DFT results

According to PBEsol on HSE06 bands + spin-orbit coupling, holes in cristobalite-like GeSe2 in I-42d has a charge-carrier drift mobility μ at a temperature of 300 K of 61 cm2/V·s, a weighted mobility μw at 300 K of 40 cm2/V·s, a D(300 K) of 1.6 cm²/s, a momentum scattering time (300 K) of 23 fs, an acoustic-mode share of the electrical resistance to the nearest 5 per cent of 10 and a transport effective mass at 300 K of 0.66 m_e. According to PBEsol on HSE06 bands + spin-orbit coupling, electrons in Ge2SeS in P2_1/m, #11 has a charge-carrier drift mobility μ at a temperature of 300 K of 44 cm2/V·s, a weighted mobility μw at 300 K of 140 cm2/V·s, a D(300 K) of 1.1 cm²/s, a momentum scattering time (300 K) of 12 fs, an acoustic-mode share of the electrical resistance to the nearest 5 per cent of 10 and a transport effective mass at 300 K of 0.48 m_e. At the PBEsol on HSE06 bands + spin-orbit coupling level, holes in chalcopyrite ZnSiAs2 shows a charge-carrier drift mobility μ at a temperature of 300 K of 690 cm2/V·s, a weighted mobility μw at 300 K of 150 cm2/V·s, a D(300 K) of 18 cm²/s, a momentum scattering time (300 K) of 150 fs, an acoustic-mode share of the electrical resistance to the nearest 5 per cent of 10 and a transport effective mass at 300 K of 0.38 m_e. At the PBEsol on HSE06 bands level, electrons in chalcopyrite CdGeP2 in I-42d shows a drift mobility along the a axis at 300 K of 3200 cm2/V·s and a 300 K charge-carrier drift mobility parallel to the c-axis of 3800 cm2/V·s. According to PBEsol on HSE06 bands + spin-orbit coupling, holes in chalcopyrite CuGaS2 in I-42d has a charge-carrier drift mobility μ at a temperature of 300 K of 97 cm2/V·s, a weighted mobility μw at 300 K of 78 cm2/V·s, a D(300 K) of 2.5 cm²/s, a momentum scattering time (300 K) of 49 fs, an acoustic-mode share of the electrical resistance to the nearest 5 per cent of 5 and a transport effective mass at 300 K of 0.89 m_e. According to PBEsol on HSE06 bands, electrons in baddeleyite-type HfO2 has a charge-carrier drift mobility μ at a temperature of 300 K of 23 cm2/V·s, a weighted mobility μw at 300 K of 49 cm2/V·s, a D(300 K) of 0.59 cm²/s, a momentum scattering time (300 K) of 19 fs, an acoustic-mode share of the electrical resistance to the nearest 5 per cent of 10 and a transport effective mass at 300 K of 1.5 m_e. At the PBEsol on HSE06 bands + spin-orbit coupling level, holes in 2H β-GaSe shows a charge-carrier drift mobility μ at a temperature of 300 K of 110 cm2/V·s, a weighted mobility μw at 300 K of 58 cm2/V·s, a D(300 K) of 2.8 cm²/s, a momentum scattering time (300 K) of 25 fs, an acoustic-mode share of the electrical resistance to the nearest 5 per cent of 5 and a transport effective mass at 300 K of 0.41 m_e. At the PBEsol on HSE06 bands + spin-orbit coupling level, holes in InGaN2 in Pmc21 shows a charge-carrier drift mobility μ at a temperature of 300 K of 98 cm2/V·s, a weighted mobility μw at 300 K of 140 cm2/V·s, a D(300 K) of 2.5 cm²/s, a momentum scattering time (300 K) of 56 fs, an acoustic-mode share of the electrical resistance to the nearest 5 per cent of 25 and a transport effective mass at 300 K of 1.0 m_e. According to PBEsol on HSE06 bands, electrons in hexagonal diamond Si in P63/mmc (remark: The power factor isn't converged with the carriers' mesh of wavevectors) has a charge-carrier drift mobility μ at a temperature of 300 K of 670 cm2/V·s, a weighted mobility μw at 300 K of 700 cm2/V·s, a D(300 K) of 17 cm²/s, a momentum scattering time (300 K) of 110 fs, an acoustic-mode share of the electrical resistance to the nearest 5 per cent of 50 and a transport effective mass at 300 K of 0.28 m_e. According to PBEsol on HSE06 bands + spin-orbit coupling, holes in LiNbO3-type ZnSnO3 in R3c (remark: At their thermal speed the carriers would travel less than 0.5 nm between collisions, so transport in bands, which the calculation assumes, doesn't hold) has a drift mobility along the a axis at 300 K of 2.8 cm2/V·s and a 300 K charge-carrier drift mobility parallel to the c-axis of 1.8 cm2/V·s. At the PBEsol on HSE06 bands + spin-orbit coupling level, holes in beta-InSe in P63/mmc shows a drift mobility along the a axis at 300 K of 37 cm2/V·s and a 300 K charge-carrier drift mobility parallel to the c-axis of 280 cm2/V·s. According to PBEsol on HSE06 bands, electrons in delafossite CuInO2 in R-3m, #166 has a drift mobility along the a axis at 300 K of 190 cm2/V·s and a 300 K charge-carrier drift mobility parallel to the c-axis of 180 cm2/V·s.